Simulation summary

With DFT (PBE), we obtain for hexagonal TiO2 in P6422, No. 181 a heat of formation of -3.0 eV per atom. When TiO2 (TiO2 type) is measured, the formation enthalpy is -945 kJ/mol, or -3.26 eV/atom.